First-principles data

According to r²SCAN+rVV10, a free-standing (001) film of 6 cation layers cut from monoclinic (P21/c) Hf0.5Zr0.5O2 (Hf and Zr in alternate planes, with 2 HF taken up on each face per 27 Å² cell) (remark: the same calculation in HSE06 missed its lab check; sensitive to the arrangement of H; the k-mesh can miss a band edge) has an ionization energy from the bulk VBM at the surface with the higher vacuum level of 7.99 eV and an ionisation energy I from bulk Ev at the face with lower E_vac of 6.75 eV.
At the rev-vdW-DF2 level, substitutional W at the Al site 2.2 Å below the Al/Ir-terminated IrAl(110) surface (remark: this method missed its lab check on pure metals) shows a substitution energy E_sub (W on the Al site, elemental solid reference states) of 2.31 eV and an energy of the impurity at this site relative to the same kind of site 4.4 Å deep (negative means more stable here) of -0.96 eV.
According to ωB97M-V/SMD//B3LYP-D4, the wet-etch step in which HF in water breaks the Si-O bond of the SiO2 cluster model SiF3-OSiH3 (3 further explicit waters, etchant at 1 mol/L, associative path) (remark: this method missed its lab check) has a free energy of the pre-reaction complex with respect to the isolated reactants at 25 °C of 23.2 kJ/mol, a free energy of TS1 with respect to the isolated reactants at 25 °C (Si–F formation with 2 H transfers) of 33.7 kJ/mol, a Gibbs free energy at 25 °C of adduct intermediate Int1 referenced to the infinitely separated reactants of -0.6 kJ/mol, a free energy of the Si–O bond-forming/H-transfer transition state TS2 at 25 °C relative to the reactants at infinite separation of 20.6 kJ/mol, a Gibbs free energy of the second intermediate (adduct) relative to the separated reactants at 25 °C of 8.8 kJ/mol and a G_rel of the 3rd intermediate (adduct, T = 25 °C, zero at isolated reactants) of -2.7 kJ/mol.
At the DFT-PBEsol level, random substitution of tungsten by phosphorus in wolfram (space group No. 229) (6.0 per 100 lattice sites) shows a mass per unit volume of 18.9 g cm⁻³ and a volumetric strain with respect to the ideal crystal with an equal number of sites (error bar of at least 0.5 percentage points) of -1.4 %.
At the PBEsol + transition-state theory with r²SCAN vibrations level, dipalladium silicide (space group No. 189) (0.2 at.% excess Si) (remark: the same calculation in r2SCAN missed its lab check on diffusion in compounds; the vibrations may not be converged with the k-points; the crystal distorts easily, so it may depend on the cell; may be far off, as the crystal is nearly unstable; a lower path may exist) shows a lg(D⊥c/(cm²/s)) of Pd, net-transport non-tracer diffusivity, T = 100 °C of -26.5, a lg(D⊥c/(cm²/s)) of Pd, net-transport non-tracer diffusivity, T = 300 °C of -19.7 and a lg(D⊥c/(cm²/s)) of Pd, net-transport non-tracer diffusivity, T = 400 °C of -17.8.
At the PBEsol + Boltzmann transport with a constant mean free path level, MnP-type PdSi (space group Pnma) (r2SCAN structure, axes b < a < c) (remark: not checked against measurements) shows a transverse orbital magnetoresistance ratio averaged over three axes for field times mean free path of 100 T nm of 1.4 %, a transverse orbital magnetoresistance ratio averaged over three axes for field times mean free path of 1000 T nm of 31 %, an orbital contribution to the longitudinal magnetoresistance at Bλ = 100 T nm, averaged over x, y and z of 0.50 % and an orbital contribution to the longitudinal magnetoresistance at Bλ = 1000 T nm, averaged over x, y and z of 10 %.
At the PBEsol (partly with r²SCAN force constants) + T-matrix and Boltzmann transport level, substitutional molybdenum on the boron site (Mo_B) in zinc blende boron monophosphide (space group No. 216) (charge -1, no free-carrier scattering, 1e20 defects/cm³) (remark: the same calculation in r2SCAN missed its lab check on dopants that give free carriers; from a small supercell, whose images affect the defect strongly) shows an avg. phonon-defect scattering rate (ΔIFC only, f = 1.5 THz) of 0.11 ns⁻¹, an avg. phonon-defect scattering rate (ΔIFC only, f = 2 THz) of 0.33 ns⁻¹, an avg. phonon-defect scattering rate (ΔIFC only, f = 3 THz) of 1.8 ns⁻¹, an avg. phonon-defect scattering rate (ΔIFC only, f = 4 THz) of 6.6 ns⁻¹, an avg. phonon-defect scattering rate (ΔIFC only, f = 6 THz) of 210 ns⁻¹ and an avg. phonon-defect scattering rate (ΔIFC only, f = 8 THz) of 160 ns⁻¹.
At the rev-vdW-DF2 level, SiCl2SiCl3/C54-TiSi2(111) (Si-terminated) (remark: this method missed its lab check) shows a ΔE_form with HCl, SiH4 and H2 gases as the energy reference of -5.17 eV.